Calculated properties

At the DFT-r2SCAN level, a V_Ge center in the near-interface region of SiO2-on-Si0.5Ge0.5(001) with Si0.5Ge0.5 strained in plane to Si (depth 4.9 Å into Si0.5Ge0.5 measured from interface 2, site with 2 Ge and 2 Si bonding partners, Fermi energy at the Si0.5Ge0.5 VBM, μ_Ge referenced to Ge) (remark: one site in one model; not checked against measurements) shows an E^f (q = 0) of 3.15 eV and an E^f (q = -3) of 4.43 eV.
At the PBEsol on HSE06 geometries level, the copper interstitial adjacent to an aluminum-on-hafnium substitution in monoclinic HfO2 (space group P2_1/c) (charge +1, spin 1/2, about C1 symmetry, nucleus: Al with 5 O at 1.79 to 2.13 Å and 1 Cu at 2.49 Å, part of the defect, 2.49 Å from the atom with the most spin) shows a ²⁷Al quadrupolar coupling constant of 6.24 MHz and a Voronoi spin population of the atom of -0.003 electrons.
At the rev-vdW-DF2 level, the reaction Ru(Me-amd)2(CO)2* → Ru(Me-amd)(CO)2* + Me-amd* on Ru(10-15) precovered with 1.8 Me-amd per nm² (1.69 nm² cell, Me-amd: N,N'-dimethylacetamidinate) (remark: this method missed its lab check on clean surfaces' barriers; the barrier may be far too high, as the path may not begin at the reactant's lowest pose; it binds differently on the clean surface) shows a coverage-induced shift of the transition-state energy from its clean-surface value, both relative to the gas phase of 1.88 eV.
According to RPBE//r²SCAN+rVV10, the ligand transfer F* + SiHCl(CH3)2 → Cl* + SiHF(CH3)2, which hands Cl to the added Zn atom (originally bonded to 5 F) on ZnF2(110) with one added ZnF2 unit (1.65 nm² cell) (remark: not checked against measurements; the product has a lower form) has a ΔEr from the lowest-energy bound state found to the separated products of 0.06 eV.
At the DFT-HSE06 level, C on O's site in MgO (space group Fm-3m) (remark: an unsure finite-size correction; the carriers may be the host's own; a charge may not be stable; the host's gap may be too narrow) shows a (6+/4+) thermodynamic transition level above the valence band edge of 0.36 eV.
At the PBEsol ΔSCF on r²SCAN+rVV10 geometries level, a surface Ti atom (bonded to 5 N, and to Al of the adsorbate; 0.1 Å below the adsorbate-free surface's top heavy atom) beside the adsorbed product of the step AlMe2Cl → AlMeCl* + Me* on bare TiN(100) (coverage 0.86 per nm²) (remark: its lab check passed, but had no case like this; the program warned about the relaxation's electronic state; its calibration, in a metal, may not carry over; the product may have lower forms) shows a Ti 2p3/2 binding energy (referenced to the Fermi level, calibrated to one measured line) of 454.58 eV.
According to one-shot HSE06 on r²SCAN+rVV10 orbitals and geometries, a substrate-free Hf0.5Zr0.5O2 film with a thickness of 6 cation layers, cut parallel to the (111) plane of the polar Pca21 crystal (polar axis c, Hf and Zr in alternate planes, with 1 × (OH⁻ added on the positive face and H⁺ added on the negative face), doped with 1 Sr for Hf and 1 O vacancy per 45 Å² cell, dopants in the outermost cation layer at the polarization's positive face) (remark: not checked against measurements; includes a lasting rearrangement of the host; sensitive to the arrangement of H; the k-mesh can miss a band edge) has an ionisation energy EI on the P+ side of 6.72 eV, an IP (P⁻ surface) of 7.03 eV, an electron affinity of the positive polar surface of 1.11 eV, an electron affinity E_vac − EC on the side with negative bound polarization charge of 1.42 eV and a calculated band gap (counting any surface states) of 5.62 eV.
According to r²SCAN+rVV10, one adsorbed Zn atom on the bare (110) surface of RuAl (no chemical reaction with the support) (remark: this method missed its lab check; the program warned about an electronic state; the slab's magnetism may be an artefact) has a binding energy relative to the free atom (positive = bound) of 1.99 eV.